DFT results

[ωB97X-D3(BJ)] the gas-phase oxidative addition MoBr4 + H2O → MoH(OH)Br4: Hirshfeld charge on the Mo in the first reactant = 0.49 e, O-H distance (reacting bond in the second reactant) = 0.96 Å, O-H Mayer bond order (reacting bond in the second reactant) = 1.00, Hirshfeld charge on the O in the second reactant = -0.33 e